First-principles data

Compound; Symmetry; Method; max. atomic spin moment ms [Bohr magnetons]
Ca2Ru3O8; P1; TASK; 1.635
Ti2IrO5; C2/m; HSEsol; 0.480